Calculations on ordered Al₀.₅Ga₀.₅BiV₂O₈ (space group P1, No. 1) with PBE0 (remark: doubtful: it includes the strain energy of another functional's geometry) yield an energy of mixing from GaBiV2O8 and AlBiV2O8 in the P-1 structure of 0.677 meV/atom.